DFT results

With HSE06 on r2SCAN geometries, we obtain for a Zn atom (bonded to 3 O; to 4 O without the defect; 1.94 Å from the defect) at an O vacancy (charge 0; the missing O was bonded to 4 Zn; nearest metals Zn at 1.7 Å, Zn at 1.9 Å, Zn at 1.9 Å, Zn at 3.0 Å and In at 3.4 Å) in amorphous In-Ga-Zn oxide (In:Ga:Zn = 1:1:4) (remark: such values missed their lab check; a learned potential made the glass; the sign means little, as η is near 1) a quadrupole coupling C_Q of ⁶⁷Zn of -19.3 MHz. Calculations on the H–Ag complex (H_i–Ag_Si) in diamond cubic silicon [Fd-3m] (net spin 1 μB at charge -1 and 0 μB at charge -2) with HSE06 (remark: one charge would lose its carrier to a band; this level is far from its measurements) yield a mass-weighted displacement ΔQ between the charge states (-1/-2) of 1.54 amu^½ Å and a largest displacement of an atom between the charge states (-1/-2) of 0.09 Å. With scalar-relativistic LDA, we obtain for a pair of neutral Ti and Ru atoms in vacuum (lowest electronic state found, head-on collision, by centre-of-mass energy) (remark: not checked against measurements) a distance of closest approach (at 1000 eV) of 0.586 Å and a distance of closest approach (at 3000 eV) of 0.4037 Å. Calculations on a Cl atom (in Cl4Mo; bonded to Mo) of the adsorbed product of the step O-H* + MoCl5 → O-MoCl4* + HCl on hydroxylated (-111) surface of monoclinic HfO2 with 2.3 terminal and 2.3 bridging OH groups per nm² (coverage 0.76 per nm²) with PBEsol ΔSCF on r2SCAN+rVV10 geometries (remark: its lab check passed, but had no case like this; the product may have lower forms) yield a core-level Cl 2p3/2 binding energy (from the vacuum level of the adsorbate-free surface, calibrated to one measured line) of 203.35 eV.